Calculated properties

According to LDA, Ga₂Al₆P₆BiSb (Cm) has a computed bandgap of 0.00 eV.
At the r2SCAN+D3(BJ) level, NaTiSe4 (P21/c) (+3% biaxial strain in the (010) plane) shows an E_strained − E_unstrained of 8.049 meV/atom and a mean in-plane normal stress in the tension-positive convention of 1.741 GPa.
At the DD-r2SCANH level, K₂PdH₃Cl (Amm2) shows an energy at which optical absorption first reaches 10 per micrometre of 5.140 eV, a 589 nm reflectivity of 7.029 %, a refractive index at 589 nm of 1.722, an optical constant k at λ = 589 nm of 0.000, a refractive index at 193 nm of 2.029 and an optical constant k at λ = 193 nm of 0.668.
According to PBEsol, Ag₃Cd₂SbO₆ (C2/m) has a bulk modulus K of 109 GPa.
At the TM level, Sc₂Cu₂Sn (P4/mbm) (remark: doubtful: the cell isn't fully relaxed) shows a DOS within ~0.2 eV of EF of 0.451 states/eV per atom.
At the LDA+U level, AgTlVF₆ (F4̄3m) shows a magnetic moment of 0.11 μ_B/atom.
According to HSE06, BeCu₂GeS₄ (Ama2) has a formation energy of -0.59 eV atom⁻¹.
According to MACE-MPA-0+D3(BJ) (machine-learned potential), RbKCdO₂ (I4mm) (remark: without LO-TO splitting) has an ω_max(Γ) of 621 cm^-1.